Calculations on Cr₂Ta₂C₃ (space group C2/m, no. 12) ((010) plane strained biaxially by +1%) with MS-PBEl yield a computed energy gap of 0.00 eV.
With r²SCAN, we obtain for Ba₃VSe₅ (space group I4/mcm, no. 140) (remark: without LO-TO splitting) a maximum zone-center phonon frequency (no LO-TO splitting) of 340 cm-1.
Calculations on K2CdZnP2 (space group P-6m2) with LDA yield a formation energy of -0.39 eV atom⁻¹.
With r²SCAN, we obtain for Nb₂Ru (space group I4/mmm, no. 139) a ρ_calc of 9.601 g/cm^3, a mean nearest-neighbor separation of 2.762 Å, an a of 3.201 Å, a lattice parameter c of 9.686 Å and a mean bond length between the Nb site and its 14 nearest neighbours of 2.967 Å.
Calculations on CaF₂ (space group Fm3̄m, no. 225) (-2.25% [111] uniaxial strain, lateral dimensions fixed) with HSE12s yield a computed minimum vertical band gap of 10.35 eV. Experiment gives unstrained CaF2 (fluorite, Fm-3m) a smallest direct gap of 11.7 eV (single crystal, Γ15-Γ1 interband transition, above exciton peak, reflection spectra).
With HSE06, we obtain for Al₄NPAs₂ (space group P4̄2m, no. 111) an elastic Debye temperature θ_D of 511.4 K.
Calculations on YPdAgGe₂ (space group I4̄m2, no. 119) with r2SCAN+SOC yield an average volume per atom of 18.8 Å3/atom.
With PBEsol, we obtain for Ti₃Zn₂Al (space group P4/mmm, no. 123) a DOS within ~0.2 eV of E_F of 0.967 states/eV per atom, a polycrystalline shear modulus in the Voigt-Reuss-Hill approximation of 52.22 GPa, an aggregate Young's modulus Y (VRH) of 137.1 GPa, a C11 of 147.6 GPa, a C12 of 110.2 GPa and a C13 of 105.4 GPa.